Simulation summary

DFT (r2SCAN) run on ordered Ge0.5Si0.5 (space group P-3m1) finished: electron density-of-states effective mass = 1.0 m_e, 300 K effective density of conduction-band states N_C = 2.6e+19 cm⁻³, gap to the next-higher conduction band = 0.36 eV, effective hole mass = 0.34 m_e, density of states effective mass of holes = 0.54 m_e, effective density of states at the valence band edge at 300 K = 9.9e+18 cm⁻³